clean (110) surface of molybdenum, P atom (bonded to 3 O and C) of intact adsorbed BuPO3H2, coverage 0.65 × 10¹⁴ cm⁻² | PBEsol ΔSCF on r2SCAN+rVV10 geometries (remark: its lab check passed, but had no case like this) | core-level P 2p3/2 binding energy (from the Fermi level, calibrated to one measured line): 134.09 eV
monoclinic ZrO<sub>2</sub>(-111) hydroxylated to 4.5 bridged OH groups/nm², P atom (bonded to 3 O and C) of intact adsorbed BuPO3H2, coverage 0.75 × 10¹⁴ cm⁻² | r2SCAN ΔSCF on r2SCAN+rVV10 geometries (remark: its lab check passed, but had no case like this; at best metastable, as a reacted form is lower) | core-level P 2p3/2 binding energy (from the vacuum level of the adsorbate-free surface, calibrated to one measured line): 138.22 eV